Calculated properties

Within r²SCAN+rVV10, CsHgCl₂F (I4/mcm, no. 140) is found to have a ΔHf of -1.72 eV/atom.

Within HSEsol, Ba₃SiTeS₄ (I4/mcm, no. 140) is found to have a ΔHf of -1.82 eV/atom.

La₃RuO₄N₂ (Pc, no. 7) was studied in r²SCAN, where its ΔHf equals -2.22 eV/atom.

Within r²SCAN+rVV10, PbScF₅ (P4/nmm, no. 129) is found to have a ΔHf of -3.53 eV/atom.

Within r²SCAN+rVV10, CsBr₂F (Amm2, no. 38) is found to have a ΔHf of -1.48 eV/atom.

Within r²SCAN, V₃Os₅Si (P6̄, no. 174) is found to have a ΔHf of -0.11 eV/atom.

CaCo₂MnO₆ (P6₃/m, no. 176) was studied in r²SCAN, where its ΔHf equals -2.01 eV/atom.

NiMnS₂ (Pna2₁, no. 33) was studied in r²SCAN+rVV10, where its ΔHf equals -0.73 eV/atom.

Ba₂Ca₂Fe₄O₉ (I4/mmm, no. 139) was studied in r²SCAN, where its ΔHf equals -2.31 eV/atom.

Within r²SCAN+D4, (Se₂S₆)(I₂) (P2/c, no. 13) is found to have a ΔHf of 0.03 eV/atom.

C4O2S4 (P21/c) was studied in r²SCAN+D4, where its ΔHf equals -0.13 eV/atom.

Ba2PbFeO6 (I4mm) was studied in r²SCAN, where its ΔHf equals -2.04 eV/atom.

Pd₃Pt₃Cu₂Zn₄ (P4/mmm, no. 123) was studied in r²SCAN, where its ΔHf equals -0.48 eV/atom.

Fe₆GaSn (Fm3̄m, no. 225) was studied in r²SCAN, where its ΔHf equals 0.01 eV/atom.

S₈O (Cmc2₁, no. 36) was studied in r²SCAN+D4, where its ΔHf equals -0.11 eV/atom.

PdPtBr₄ (P4₂/m, no. 84) was studied in r²SCAN+rVV10, where its ΔHf equals -0.31 eV/atom.